compound & symmetry & theory & result \\
\hline
LaY$_{2}$Se$_{3}$ & P-3m1 & r²SCAN+rVV10 & interband ε2 (0.5 eV) 18; interband ε2 (0.75 eV) 5.4; interband ε2 (1 eV) 2.9; interband ε2 (1.25 eV) 2.3; interband ε2 (1.5 eV) 1.9; interband ε2 (2 eV) 2.5 \\
CaLa3Fe & Pm-3m & r²SCAN & interband ε2 (3 eV) 11; interband ε2 (5 eV) 3.1 \\
Ca3RhZn & Pmmn & r²SCAN & interband ε2 (0.5 eV) 44; interband ε2 (0.75 eV) 32; interband ε2 (1 eV) 26; interband ε2 (1.25 eV) 22; interband ε2 (1.5 eV) 15; interband ε2 (2 eV) 11 \\
ScAs (scandium monoarsenide) & P6$_{3}$/mmc & r²SCAN & interband ε2 (0.5 eV) 10; interband ε2 (0.75 eV) 11; interband ε2 (1 eV) 13; interband ε2 (1.25 eV) 13; interband ε2 (1.5 eV) 12; interband ε2 (2 eV) 11 \\
Ni4ZnAl3 & P4/mmm & r²SCAN & interband ε2 (0.5 eV) 55; interband ε2 (0.75 eV) 15; interband ε2 (1 eV) 7.8; interband ε2 (1.25 eV) 7.6; interband ε2 (1.5 eV) 7.6; interband ε2 (2 eV) 8.0 \\
Pt$_{2}$Cu$_{3}$Zn$_{6}$ & P1 & r²SCAN & interband ε2 (3 eV) 10; interband ε2 (5 eV) 6.9 \\
Y$_{2}$TiPt$_{2}$In$_{3}$ & Amm2 & r²SCAN & interband ε2 (3 eV) 13; interband ε2 (5 eV) 7.7 \\
La$_{2}$Pd$_{6}$Sb & C2/m & r²SCAN & interband ε2 (3 eV) 13; interband ε2 (5 eV) 9.2 \\
Sr$_{2}$NiPtAl$_{4}$ & Amm2 & r²SCAN & interband ε2 (3 eV) 9.8; interband ε2 (5 eV) 5.0 \\
PdPt$_{6}$Sn & P4/mmm & r²SCAN & interband ε2 (3 eV) 14; interband ε2 (5 eV) 5.9 \\
BaAg$_{3}$Au & I4mm & r²SCAN & interband ε2 (3 eV) 5.3; interband ε2 (5 eV) 5.1 \\
Sc$_{4}$PdAgGa$_{2}$ & R-3m & r²SCAN & interband ε2 (0.5 eV) 62; interband ε2 (0.75 eV) 20; interband ε2 (1 eV) 13; interband ε2 (1.25 eV) 14; interband ε2 (1.5 eV) 13; interband ε2 (2 eV) 12 \\